Calculated properties

| Compound | Space group | System | Theory | Result |
|---|---|---|---|---|
| Ti7TaC8 | Fm-3m | - | r2SCAN | volume 10 Å³ per atom |
| Ba2Te3 | P-1 | - | r2SCAN+rVV10 | bulk modulus 29 GPa |
| hexagonal Pb3Zr5O | #193 | - | r2SCAN | formation energy -0.9 eV per atom |
| monoclinic Al5Mn4 | #12 | - | r2SCAN | volume 14 Å³ per atom |
| orthorhombic Ga8Co3Y3 | #71 | - | r2SCAN | largest atomic moment 1.74 μB; magnetisation 0.00 T; size of the spin polarisation at Fermi level 0.00 %; lead of parallel spins over the best other order -28 meV per magnetic atom |
| Fe2Pt | Fd-3m | (100) surface | r2SCAN | surface energy 1.9 J/m² |
| monoclinic AlMgCaNaSi4O12 | #5 | - | r2SCAN | shear modulus 81 GPa; Young's modulus 201 GPa |
| monoclinic ZnFeO5P | #9 | - | r2SCAN+U | formation energy -2.1 eV per atom |